Calculated properties

At the r²SCAN+D3(BJ) level, KO3Br (R3m) (remark: without LO-TO splitting) shows a highest phonon wavenumber at q = 0 (without LO–TO splitting) of 802 1/cm.
According to RPBE, SrCaTi2O6 (Fm-3m) has a computed smallest valence-to-conduction band gap at the same k-point of 1.792 eV.
According to GGA-PBEsol, stannite-type copper manganese tin selenide (under +5.4% shear between [001] and [100]) has a magnetic moment per atom of 0.6 μB per atom.
According to GGA-PBE, SnGeSi4N8 (Pm) ((001) biaxial strain, ε∥ = +3%, ε⊥ = 0) has a nearest-neighbor distance averaged over all atoms of 1.803 Å, a smallest first-neighbour distance of silicon of 1.746 Å and a maximum first-shell Si–neighbour separation r_max of 1.866 Å.